Calculated properties

Compound; Symmetry; Method; Result
monoclinic P6 S18 Zn4; C2/m; r²SCAN+SOC; "energy separation of the spin-split valence bands 0.00 meV; valence-band spin-splitting constant 0.00 eV Å; conduction-band spin splitting Δc 0.00 meV; spin-splitting coefficient α for conduction electrons 0.00 eV Å"
Bi(SH)S; Pnma; r²SCAN+SOC; "energy separation of the spin-split valence bands 0.00 meV; valence-band spin-splitting constant 0.00 eV Å; conduction-band spin splitting Δc 0.00 meV; spin-splitting coefficient α for conduction electrons 0.00 eV Å"
Na2Al2TeS3; C2; r²SCAN+SOC; "energy separation of the spin-split valence bands 120 meV; valence-band spin-splitting constant 0.41 eV Å; conduction-band spin splitting Δc 0.00 meV"
tetragonal Cl5 Cs1 Tl2 Zn1; I4/mcm; r²SCAN+SOC; "energy separation of the spin-split valence bands 0.00 meV; valence-band spin-splitting constant 0.00 eV Å; conduction-band spin splitting Δc 0.00 meV; spin-splitting coefficient α for conduction electrons 0.00 eV Å"